Calculated properties

Compound & System & Theory & Remark & out-of-plane IR intensity per cell [km/mol] \\
\hline
otherwise H-covered Si(110) & band of the Si-N stretch of NH2 bonded to Si (mixed with the motion of the slab's own bonds; one mode per cell) at the reacting site after the step NH3(g) → NH2* + H* (at two bonded surface atoms (bare Si and bare Si)), 1.3 nm² cell & r²SCAN+rVV10 & not checked against measurements; this method's intensities are noisy on Si and Ge, and weak ones by twofold or more; the product may have lower forms & 8.6 \\